Simulation summary

[HSE06 hybrid DFT] Lu2TeO6 (lutetium tellurate) (#136): net spin moment = 0.00 μB per atom